[r2SCAN+rVV10] TaS3(10-1)/TaO2(110) interface: interface separation energy = 0.724 J/m2, smallest cross-interface atomic separation = 2.36 Å
[r2SCAN+rVV10] Ni2B(211)/NbB2(10-11) interface: interface separation energy = 3.85 J/m2, smallest cross-interface atomic separation = 1.84 Å, work function difference (Ni2B minus NbB2) = 0.876 eV
[r2SCAN+rVV10] P-3m1 ZrTe2(0001) on P4mm BaTiO3(100) (remark: this method failed a lab check: work of separation): interface separation energy = 0.417 J/m2
[r2SCAN+rVV10] CaPdF6(01-12)/SeO2(100) interface: interface separation energy = 0.484 J/m2, smallest cross-interface atomic separation = 2.31 Å, interface dipole = 0.262 eV
[r²SCAN] NiSi2 on SiGe(110): interface energy per unit area = 0.977 J/m2
[r2SCAN+rVV10] CuGaO2(01-12)/NbFeSb(100) interface: interface separation energy = 1.41 J/m2, smallest cross-interface atomic separation = 1.97 Å, interface dipole = 0.164 eV
[r2SCAN+rVV10] F-43m ScPtSb(110) on I-42d CuInS2(110): interface separation energy = 1.22 J/m2, smallest cross-interface atomic separation = 2.53 Å, interface dipole = -0.811 eV
[r2SCAN+rVV10] Au(110)/BaSe3(100) interface, fit 3: smallest cross-interface atomic separation = 2.49 Å, interface dipole = 0.423 eV
[r2SCAN+rVV10] Pt(100)/Sr3Ti2O7(001) interface: smallest cross-interface atomic separation = 2.15 Å, interface dipole = 3.92 eV
[r2SCAN+rVV10] Al2O3(01−12) (corundum structure)/Cu(001) interface (remark: this method failed a lab check: a work of adhesion's change between two substrates): work of interfacial separation per unit area = 1.16 J/m2, interfacial work of adhesion (bounded above by 2γ of the metal) = 1.16 J/m2, contact angle = 115 degrees [experimental value: Cu on Al2O3: work of adhesion = 0.49 J/m² (liquid metal, at metal's melting point)]
[r2SCAN+rVV10 with HSE06 band edges] R-3m RbLaSe2(0001) on F-43m GaAs(111)B, fit 2: valence band offset (RbLaSe2 relative to GaAs) = -1.60 eV, conduction band offset (RbLaSe2 relative to GaAs) = -0.0362 eV
[r2SCAN+rVV10] P-1 Ca2V2O7(101) on Pca21 ZrO2(100): interface separation energy = 1.11 J/m2, smallest cross-interface atomic separation = 1.99 Å, interface dipole = -0.793 eV